With DFT (PBEsol), we obtain for a (100) slab of ClSbSr₄Te₂ (space group I4/mmm, #139) (6.5 Å film) an E_vac − E_CBM of 2.58 eV. Calculations on germanium substituting for copper (GeCu) in wurtz-stannite CdCu₂S₄Si (1 in 8) with r²SCAN+D3(BJ) (remark: doubtful: it includes the strain energy of another functional's geometry) yield a substitutional energy of 2.83 eV. With OFR2, we obtain for CuNi₃ (space group P4/mmm, #123) a mean density of states in a window of roughly ±0.4 eV centred on E_F of 1.163 states/eV per atom, a spin polarization near the Fermi level of -59.01 % and a largest local magnetic moment (spin contribution) of 0.647 μB. Calculations on a (110) slab of AuBa₂P (space group Fm-3m, #225) (8.3 Å film) with HSE03 (remark: doubtful: it includes the strain energy of another functional's geometry) yield a surface energy per unit area of 0.50 J m⁻². With DFT (PBEsol), we obtain for arsenic substituting for sulfur (AsS) (next to 4 Ag and 2 Y) in AgCaS₃Y (space group C2/m, #12) (1 in 18) a substitutional energy of 1.87 eV. With MACE-MPA-0 (machine-learned potential), we obtain for a neutral silver vacancy (VAg) (site 1 of 5) in Ag₁₅Pd (space group P-6m2, #187) (32-atom cell, Ag-rich) a formation energy E_f of 0.67 eV. Calculations on a neutral boron vacancy (VB) in BFe₆Ta₂ (space group Fm-3m, #225) (36-atom cell) with r2SCAN meta-GGA yield a mean density of states in a window of roughly ±0.4 eV centred on E_F of 0.721 states/eV per atom, a spin polarization near the Fermi level of -75.28 % and a largest local magnetic moment (spin contribution) of 2.422 μB. With r2SCAN meta-GGA, we obtain for phosphorus substituting for sulfur (PS) in Nb₃S₆Ti (space group P6₃22, #182) (1 in 24) (remark: doubtful: the run may have ended in a false, metastable or unconverged electronic or spin state) a substitutional energy of 1.07 eV. With r2SCAN meta-GGA, we obtain for a neutral magnesium vacancy (VMg) in Al₇Ba₃Mg₂ (space group C2/m, #12) (36-atom cell) a mean outward displacement of first-shell atoms from the defect site of -0.065 Å and a maximum host-atom displacement Δr_max of 0.154 Å. With DFT (PBEsol), we obtain for BeCd₃SeTe₃ (space group Cm, #8) a harmonic mean of the directional hole effective masses of 0.241 m₀, a polycrystalline shear modulus in the Voigt-Reuss-Hill approximation of 16.74 GPa, a Hill-averaged Young's modulus of 44.77 GPa, a highest Γ-point phonon frequency of the simulation cell of 427.1 1/cm, an isotropic Poisson ratio (VRH) of 0.337 and a longitudinal wave speed c_L in a polycrystal of 3.449 km s⁻¹. Calculations on Bi substituting for Si in Hf3SiO8 (space group P-43m) (1 in 4) with HLE17 yield a net spin magnetic moment per cell of 0.998 μB and a largest local magnetic moment (spin contribution) of 0.196 μB. Calculations on a neutral sulfur vacancy (VS) (next to 4 Cd) in Cd₄MgS₂Se₃ (space group Cm, #8) (30-atom cell) with HSE06 hybrid DFT yield a theoretical largest spacing between adjacent energy levels near the Fermi level of 1.956 eV and a theoretical energy of the lowest unoccupied state relative to the highest occupied state of 1.956 eV.